B3PW91 run on S₄TeZr (Pmn2₁, #31) finished: theoretical largest spacing between adjacent energy levels near the Fermi level = 2.142 eV, theoretical HOMO-LUMO gap = 2.142 eV
B3LYP run on magnesium vanadium oxide MgV₄O₁₀ (P-1, #2), neutral vanadium vacancy defect (4-fold site), 30-atom cell finished: theoretical largest spacing between adjacent energy levels near the Fermi level = 3.144 eV, theoretical HOMO-LUMO gap = 3.144 eV, M_tot per cell = 1 μB, maximum atom-resolved spin moment = 0.689 μB
PBE0 run on Cu3P2O8 (R3) (remark: not the ground state; doubtful) finished: theoretical largest spacing between adjacent energy levels near the Fermi level = 4.158 eV
HSE run on AlGaS₂Se (Cm, #8), neutral aluminum vacancy defect, 30-atom cell finished: theoretical largest spacing between adjacent energy levels near the Fermi level = 1.410 eV, theoretical HOMO-LUMO gap = 0.000 eV, maximum atom-resolved spin moment = 0.163 μB